r²SCAN run on A15 Ta3Sn, +3% uniaxial strain along [111] finished: average DOS within approximately ±0.2 eV of the Fermi level = 0.988 states/eV per atom, energy relative to the unstrained structure = 3.821 meV per atom, tension-positive uniaxial stress = 2.362 GPa
SOGGA run on ordered Sb3Te0.5Se1.5 (space group Pm, No. 6), +3.6% biaxial strain in the (100) plane finished: average DOS within approximately ±0.2 eV of the Fermi level = 0.383 states/eV per atom, energy relative to the unstrained structure = 16.14 meV per atom, direction-averaged in-plane stress σ_ip (positive for tension) = 2.603 GPa
vdW-DF-C09 run on FeNiTi2O6 (space group R3) finished: average DOS within approximately ±0.2 eV of the Fermi level = 0.673 states/eV per atom, spin polarization P close to the Fermi level = -100 %, largest on-site spin moment = 3.638 μ_B
r²SCAN run on TbAgS2 (space group R-3m, No. 166) finished: average DOS within approximately ±0.2 eV of the Fermi level = 1.196 states/eV per atom, average v_F = 0.517 10⁵ m/s, spin polarization P close to the Fermi level = -100 %, largest on-site spin moment = 5.784 μ_B
r²SCAN run on Mg4Pt2Ag (space group R-3m, No. 166), -1.6% biaxial strain in the (0001) plane finished: average DOS within approximately ±0.2 eV of the Fermi level = 0.346 states/eV per atom, energy relative to the unstrained structure = 4.843 meV per atom, direction-averaged in-plane stress σ_ip (positive for tension) = -2.580 GPa
GGA-PBEsol run on Cu2GeTe3 (space group Immm) finished: average DOS within approximately ±0.2 eV of the Fermi level = 0.474 states/eV per atom
GGA-PBEsol run on Li4Zn3 (space group R-3m, No. 166), started as C2/m finished: average DOS within approximately ±0.2 eV of the Fermi level = 0.339 states/eV per atom, total-energy difference E − E_I4/mmm = -57.11 meV per atom
r²SCAN-L run on HfFePtSi2 (space group I-4m2, No. 119), on the lattice of HfFeNiSi2 finished: average DOS within approximately ±0.2 eV of the Fermi level = 0.388 states/eV per atom
optB88-vdW run on Ag5Ge (space group R32) finished: average DOS within approximately ±0.2 eV of the Fermi level = 0.295 states/eV per atom
MS2 run on Nb5Mo4Co (space group P4/mmm) finished: average DOS within approximately ±0.2 eV of the Fermi level = 0.718 states/eV per atom
r²SCAN run on NiIr5 (space group Cmmm, No. 65), +2% biaxial strain in the (001) plane, other dimensions held finished: average DOS within approximately ±0.2 eV of the Fermi level = 1.287 states/eV per atom, energy relative to the unstrained structure = 24.83 meV per atom, direction-averaged in-plane stress σ_ip (positive for tension) = 13.83 GPa
HSE run on Zr3Nb3Ir2 (space group Pmm2, No. 25) finished: average DOS within approximately ±0.2 eV of the Fermi level = 0.617 states/eV per atom, Voigt–Reuss–Hill shear modulus = 57.71 GPa, isotropic Young's modulus in the Voigt–Reuss–Hill (VRH) scheme = 157.3 GPa, ν (Hill average) = 0.363, isotropic aggregate V_P = 4.996 km/s, shear sound speed (polycrystalline) = 2.318 km/s
r²SCAN+SOC run on V3Ru4Zn (space group R-3m, No. 166) finished: average DOS within approximately ±0.2 eV of the Fermi level = 0.658 states/eV per atom
HSEsol run on infinite-layer LaNiO2, at 10 GPa finished: average DOS within approximately ±0.2 eV of the Fermi level = 0.079 states/eV per atom, spin polarization P close to the Fermi level = 73.76 %, largest on-site spin moment = 0.958 μ_B
vdW-DF-C09 run on Ti6IrBi (space group Pm-3, No. 200), at 3 GPa finished: average DOS within approximately ±0.2 eV of the Fermi level = 1.117 states/eV per atom
DFT-LDA run on Au (space group Fm-3m, No. 225), -0.75% biaxial strain in the (111) plane finished: average DOS within approximately ±0.2 eV of the Fermi level = 0.278 states/eV per atom, average v_F = 13.52 10⁵ m/s, direction-averaged in-plane stress σ_ip (positive for tension) = -1.468 GPa